crystal & space group & system & functional & result \\
\hline
Al3 Ga1 N4 & #215 & neutral vacancy on the N sublattice, 32 atoms per supercell & PBE+rVV10L & total magnetic moment per cell 0.996 μ_B; maximum spin magnetic moment on a single atom 0.160 μ_B \\
H-phase Ti$_{2}$AlN & - & Zn incorporated on the Al sublattice, 12.5% Zn doping & PBEsol & electronic DOS in a window of about ±0.4 eV centered on the Fermi energy 0.448 states/eV per atom \\
rock-salt HfN & Fm-3m & - & WC & electronic DOS in a window of about ±0.4 eV centered on the Fermi energy 0.292 states/eV per atom \\
Mo & - & (110) surface plane, 4.5 Å thick film & PBEsol & electronic DOS in a window of about ±0.2 eV centered on the Fermi energy 1.056 states/eV per atom \\